First-principles data

Crystal  System  Theory  Remark  Adatom adsorption energy vs. free atom, sign chosen so that positive means bound [eV]
a single Sn adatom on α-cristobalite SiO2(101) with 4.9 single silanols per nm²  unreacted with the surface  r²SCAN+rVV10  this method missed its lab check  0.77
one adsorbed indium atom on a dimerized Si(100)-(2×1) surface whose dimer atoms each carry a single hydrogen atom  adsorbed without reacting with the surface  r²SCAN+rVV10  this method missed its lab check  1.10